{"formula": "NiAgCu6", "sg": "P2/m", "case": "at 2.5 GPa", "xc": "r2SCAN+rVV10", "volume [Å³ per atom]": 11.7}
{"formula": "Rb₄RuO₄", "sg": "C2/m", "xc": "DFT (r2SCAN)", "formation energy [eV per atom]": -1.39}